Computed values

Within r²SCAN+rVV10, ZrMoO5 (P4/nmm) is found to have a frequency of the lowest-lying optic mode at the zone centre of -105 cm^-1 and a highest Γ-point phonon frequency including LO–TO splitting of 1046 cm^-1.